DFT results

PBEsol predicts that ordered HgS0.75Se0.25 (#139) (on the lattice of Cd4S3Se) (remark: without LO-TO splitting) has a highest zone-center phonon frequency of 253 cm⁻¹.
HSE06+D3 predicts that AsCl2Br (#1) (at 2 GPa) (remark: without LO-TO splitting) has a highest zone-center phonon frequency of 370 cm⁻¹.
PBEsol gives Ti2ZrRh (#123) (remark: without LO-TO splitting) a highest zone-center phonon frequency of 251 cm⁻¹.
PBEsol gives WRuCu2 (#119) (remark: without LO-TO splitting) a highest zone-center phonon frequency of 247 cm⁻¹.
PET-OMat-S (machine-learned potential) gives In7P2As2Sb3 (#160) (-1.2% uniaxial strain along [0001]) (remark: without LO-TO splitting) a highest zone-center phonon frequency of 290 cm⁻¹.
HSE06+D3(BJ) gives ordered Zr0.5Ti0.5Te2 (#10) (remark: without LO-TO splitting) a highest zone-center phonon frequency of 281 cm⁻¹.
PET-OMat-S (machine-learned potential) gives GaGe2P (I-42d) (remark: without LO-TO splitting) a highest zone-center phonon frequency of 341 cm⁻¹.
SevenNet-l3i5 (machine-learned potential) gives Rh4Sn3Pb5 (#215) (remark: without LO-TO splitting) a highest zone-center phonon frequency of 125 cm⁻¹.